DFT results

double perovskite Ca2InTaO6 was studied in DFT-HSE06, where its calculated direct band gap equals 5.90 eV and its bandgap calculated with spin–orbit coupling (SOC) equals 5.66 eV.

Ca4TiN4 (P-1) was studied in DFT-HSE06, where its calculated direct band gap equals 2.63 eV, its density equals 3.12 g/cm^3 and its decomposition energy (negative if stable) equals -52 meV/atom.